According to r²SCAN, an extra Au atom in amorphous Al2O3 (charge -1, Fermi level at mid-gap, mean over cells' lowest sites) (remark: not checked against measurements; a learned potential made the glass) has an insertion energy relative to bulk Au of 2.65 eV and a solution energy relative to a free Au atom of -0.78 eV. At the RPBE on r²SCAN geometries level, the Ga(N) defect in diniobium nitride in P-31m (the lowest of the inequivalent sites) (remark: not checked against measurements) shows a heat of solution of gallium (references: bulk Ga, N2) of 5.34 eV. According to r²SCAN, the In(i) defect in iridium oxide in P4_2/mnm (remark: not checked against measurements) has a heat of solution of In from bulk indium of 4.07 eV. According to optB86b-vdW on r²SCAN geometries, the Li(Rh) defect in rhodium silicide in Pnma (remark: not checked against measurements) has a heat of solution of lithium (references: bulk Li and bulk Rh) of 1.49 eV. At the r²SCAN level, the N(i) defect in vanadium aluminum carbide in P6_3/mmc (most stable site, N next to 3 Al and 2 V, N taken from NH3 with release of H2) (remark: not checked against measurements) shows a solution energy E_sol excluding zero-point energy of 0.20 eV and a heat of solution with zero-point correction of -0.21 eV. At the r²SCAN+rVV10 on rescaled r²SCAN geometries level, interstitial N in WC in P-6m2 (most stable site, N takes a site of C and pushes that atom out, N next to 1 C, host C displaced off the lattice sites, N taken from N2 gas) (remark: not checked against measurements) shows a solution energy E_sol excluding zero-point energy of 3.81 eV and a ZPE-corrected solution energy (ZPE from r2SCAN) of 3.90 eV. At the rev-vdW-DF2 on r²SCAN+rVV10 geometries level, one H2O molecule in In2O3 glass (at one cell's lowest site, centred 2.3 Å from the nearest atom of the undisturbed glass, closest contact H to O 1.50 Å) (remark: not checked against measurements; a learned potential made the glass; for the intact gas, which may also react with the glass; the energy may include a settling of the glass) shows a solution energy E_sol (gas-phase reference, negative = bound) of -1.03 eV. According to PBEsol on r²SCAN geometries, an extra Ni atom in amorphous SiOₓ with x = 1.75 (charge +3, Fermi level at mid-gap, mean over cells' lowest sites) (remark: not checked against measurements; the glass is a bond-switching model; charge or spin leaves the guest in some cells; an electronic state is unsure) has an insertion energy relative to bulk Ni of 9.17 eV and a solution energy relative to a free Ni atom of 3.71 eV. According to RPBE on r²SCAN geometries, the Re(i) defect in tungsten disilicide in I4/mmm (remark: not checked against measurements; may not be converged with the cell's size) has a heat of solution of Re from bulk rhenium of 7.65 eV. According to PBEsol on r²SCAN geometries, the Ir(i) defect in tantalum disilicide in P6_222 (remark: not checked against measurements) has a heat of solution of Ir from bulk iridium of 2.74 eV. According to r²SCAN, the Co(Ir) defect in IrAl in Pm-3m (remark: not checked against measurements; the ideal crystal is unstable in this method; may not be converged with the cell's size) has a heat of solution of cobalt (references: bulk Co and bulk Ir) of 0.40 eV. According to PBEsol on r²SCAN geometries, the Au(Al) defect in ScAl in Pm-3m (remark: not checked against measurements) has a heat of solution of gold (references: bulk Au and bulk Al) of -0.42 eV. At the RPBE on r²SCAN geometries level, Be on Ti's site in Ti2AlC in P63/mmc (remark: not checked against measurements) shows a heat of solution of beryllium (references: bulk Be and bulk Ti) of 2.74 eV. At the optB86b-vdW on r²SCAN geometries level, the Re(Si) defect in iridium monosilicide in Pnma (remark: not checked against measurements) shows a heat of solution of rhenium (references: bulk Re and bulk Si) of 2.96 eV. According to PBEsol on r²SCAN geometries, the Os(Cu) defect in copper dialuminide in I4/mcm (remark: not checked against measurements) has a heat of solution of osmium (references: bulk Os and bulk Cu) of -0.29 eV. At the HSE06 on r²SCAN geometries level, an extra Rh atom in amorphous Zn2SiO4 (charge +3, Fermi level at mid-gap, mean over cells' lowest sites) (remark: not checked against measurements; a learned potential made the glass) shows a solution energy relative to a free Rh atom of -3.21 eV.